Computed values

Calculations on a neutral C interstitial in YB6 in Pm-3m (28-atom cell, B-rich) with PET-OMat-S (machine-learned potential) yield a formation energy E_f of 3.46 eV.